DFT results

F interstitial in the (211) twin boundary of WSi2 with the C11b structure, most stable interstitial site, one solute atom per 0.85 nm²; DFT (r2SCAN) (remark: not checked against measurements); ΔE for moving the solute from an interstitial site in bulk WSi2 to the segregation site (negative = downhill): -3.26 eV